At the MACE-MPA-0 (machine-learned potential) level, InCuS (Pnma) (remark: doubtful: it relaxed to a cell whose proportions differ from the given one's by over 8%) shows a formation energy of -0.22 eV per atom.
According to r²SCAN, Ga₂AlB₂P₅ (R3m) (ε_[0001] = +1%, uniaxial) has a volume of 16.9 Å³ per atom.